Calculations on the initial uptake of tricarbonyl(trimethylenemethane)ruthenium after the inhibitor bis(dimethylamino)dimethylsilane (100 Pa; a layer with a one-molecule gap in each cell wherever it stays, which leaves SiOCH with none) on disordered RuO2 layer on Ru(0001), with 3.8 OH per nm² (a model of ruthenium's native oxide) versus methylated amorphous SiO2 (a model of SiOCH), with 2.8 Si-CH3 and 1.4 OH per nm² (at 10 Pa precursor) with transition-state theory on rev-vdW-DF2//r2SCAN+rVV10 (no better than guessing on published processes) (remark: this method missed its lab check on sticking probabilities; first steps on ideal surfaces, not a film's selectivity; one patch of a glass that a learned potential made; the limits are for a further step that takes 1 s or no time; the slab may have a lower form; this approach missed its lab check on selectivity; uptake on SiOCH may be too low; uptake on oxidised Ru is rough) yield a lower limit of log10 of the uptake rate on oxidised Ru over that on SiOCH at 150 °C of 1.5, a lower limit of log10 of the uptake rate on oxidised Ru over that on SiOCH at 250 °C of -1.5, a lower limit of log10 of the uptake rate on oxidised Ru over that on SiOCH at 350 °C of -3.4, an upper limit of log10 of the uptake rate on oxidised Ru over that on SiOCH at 150 °C of 2.8, an upper limit of log10 of the uptake rate on oxidised Ru over that on SiOCH at 250 °C of 4.4 and an upper limit of log10 of the uptake rate on oxidised Ru over that on SiOCH at 350 °C of 5.7.